## alpha-quartz GeO2 (space group P3121), Hf on Ge's site next to interstitial H, charge 0, spin 1/2, about C1 symmetry, nucleus: Ge with 4 O at 1.76 to 2.18 Å, with the most spin
PBEsol on HSE06 geometries results
remark: this charge is never the stable one
⁷³Ge quadrupolar coupling constant: 19.8 MHz
spin-up minus spin-down electron count in the atom's Voronoi cell: 0.364 electrons

## cubic Y₂O₃, Ge-Ge pair (Ge_Y–Ge_Y), charge -1, spin 1/2, on the Y site with 6 O at a mean 2.28 Å and the Y site with 6 O at a mean 2.28 Å, about C1 symmetry, nucleus: Ge with 3 O at 1.78 to 1.87 Å, part of the defect and with the most spin
PBEsol on HSE06 geometries results
remark: this charge is never the stable one
⁷³Ge quadrupolar coupling constant: 27.6 MHz
spin-up minus spin-down electron count in the atom's Voronoi cell: 0.451 electrons